Within r²SCAN+U, TiMnCu2O6 (space group P1) is found to have a volume per atom of 10.0 A^3/atom. Within r²SCAN+rVV10, SiP2ON4 (space group P21) (no spin) is found to have a computed smallest direct gap of 2.93 eV. GeTeSe (space group P21/m) was studied in rev-vdW-DF2, where its volume per atom equals 27.1 A^3/atom. YMgFe2 (space group Pmma) was studied in PET-OMat, harmonic, on a structure that the potential relaxed and DFT didn't, where its MLIP-predicted lowest ω_opt(Γ) (< 0 if imaginary) equals 92 cm^-1, its MLIP highest zone-center phonon frequency without the non-analytical correction equals 262 cm^-1, its lowest phonon frequency at cell-doubling wavevectors from a machine-learning potential (negative if imaginary) equals 47 cm^-1, its wavenumber of the largest imaginary mode from a machine-learned force field (written as negative, 0 if absent) equals 0 cm^-1, its phonon ω_max (MLIP) equals 281 cm^-1 and its average phonon frequency from a machine-learning interatomic potential equals 172 cm^-1. Within r2SCAN, Sn7Fe5 (space group I4mm) is found to have a computed bandgap of 0.00 eV. AlAgCo6 (space group R-3m) (double counting: fixed, bands: r2scan, kelvin: 600) was studied in r²SCAN+DMFT at 600 K with a fixed double counting, paramagnetic, where its DMFT gap in the paramagnetic phase equals 0.0 eV, its largest long-time local moment (z component, paramagnetic DMFT) equals 1.02 μ_B and its largest equal-time local moment along one axis in DMFT equals 1.64 μ_B. Au2Ti (space group Immm) was studied in r2SCAN, where its formation energy per atom equals -0.49 eV/atom. Within r2SCAN, Ni2La5As (space group P21/c) is found to have a net magnetization of 0.00 μB/atom. Within r2SCAN, Ga6CoO (space group P-4) is found to have a volume per atom of 15.8 A^3/atom. Within r²SCAN+D4, GeBi2Po2Te2 (space group R-3m) is found to have a volume per atom of 33.5 A^3/atom. ZnNiP2 (space group P-3m1) was studied in r2SCAN, where its volume per atom equals 14.3 A^3/atom. SbBr3Cl4 (space group C2/m) was studied in optB86b-vdW, where its ρ equals 3.43 g/cm³ and its energy relative to competing phases equals 44 meV/atom. VCu2O5 (space group Cmcm) was studied in r2SCAN, where its ρ equals 4.53 g/cm³, its energy relative to competing phases equals 109 meV/atom, its energy of cohesion equals 4.72 eV/atom and its electronic DOS g(EF) equals 0.20 per eV per atom. Within PBEsol, a (110) slab of Mn3V3C (space group Fd-3m) is found to have an E_surf of 3.32 J/m2. BiY3O6 (space group Ia-3) was studied in r²SCAN+rVV10, where its volume per atom equals 15.3 A^3/atom. Within r²SCAN+rVV10, Zn3Mn4Ba3As4Te4 (space group I-4m2) is found to have a ρ of 5.77 g/cm³, an energy relative to competing phases of 31 meV/atom and an energy of cohesion of 3.60 eV/atom.